{"compound": "Fe3O5Ti", "space_group": "P1, triclinic", "method": "r2SCAN+U", "formation energy from the elements [eV per atom]": -1.97}
{"compound": "CoN2Y", "space_group": "I-42d, tetragonal", "method": "r2SCAN meta-GGA", "formation energy from the elements [eV per atom]": -0.66}
{"compound": "EuFH", "space_group": "Pnma, orthorhombic", "method": "r2SCAN meta-GGA", "formation energy from the elements [eV per atom]": -2.36}
{"compound": "Mn4NiPt3", "space_group": "P4/mmm", "method": "DFT (PBE)", "formation energy from the elements [eV per atom]": -0.39}